| Compound | Symmetry | Method | Remark | top zone-centre optical mode [1/cm] |
|---|---|---|---|---|
| CaGe2MnRu | I-4m2 | DFT (PBEsol) | without LO-TO splitting | 277 |
| AuIn3Sr2 | Cm | DFT (PBEsol) | without LO-TO splitting | 150 |
| Ag3BaIn | I4mm | MACE-MPA-0 (machine-learned potential) | doubtful: it relaxed to a cell whose proportions differ from the given one's by over 8%; without LO-TO splitting | 130 |
| Al2Ga2Mg | I4/mmm | DFT (PBEsol) | without LO-TO splitting | 303 |
| Nb2VW | Fm-3m | PET-OMat-S (machine-learned potential) | without LO-TO splitting | 238 |
| AuBa2N2 | C2/c | DFT (PBEsol) | without LO-TO splitting | 1311 |
| Ag2Br6Mo | R-3 | rVV10 | without LO-TO splitting | 200 |
| Ag4Al3Cu | P2/m | MACE-MPA-0 (machine-learned potential) | without LO-TO splitting | 254 |
| Sb2SnZn2 | I4cm | r2SCAN meta-GGA | without LO-TO splitting | 196 |
| HI2K | I4/mcm | PET-OMat-S (machine-learned potential) | without LO-TO splitting | 771 |